We ran r²SCAN on r²SCAN+rVV10 geometries on a free-standing (-111) slab of monoclinic (P21/c) Hf<sub>0.5</sub>Zr<sub>0.5</sub>O<sub>2</sub> with 5 cation layers (Hf planes alternating with Zr planes, H<sub>2</sub>O coverage: 2 per 44 Å² cell on each face) (remark: the same calculation in r2SCAN+rVV10 missed its lab check) and found that its surface energy σ (mean of both faces, relative to the crystal and free H2O at 0 K) is 0.21 J/m2 and its ΔE per adsorbed H<sub>2</sub>O with respect to the clean film (negative when adsorption is favored) is -1.351 eV.

When a free-standing (011) slab of monoclinic (P21/c) ZrO<sub>2</sub> with 8 cation layers (surface loading of 1 HCl for every 38 Å² of each face) is calculated with r²SCAN on r²SCAN+rVV10 geometries (remark: not checked against measurements), the surface energy σ (mean of both faces, relative to the crystal and free HCl at 0 K) is 0.48 J/m2, the total energy referenced to the bulk monoclinic (P21/c) crystal and isolated HCl molecules at T = 0 K is 141.5 meV per cation and the ΔE per adsorbed HCl with respect to the clean film (negative when adsorption is favored) is -2.630 eV.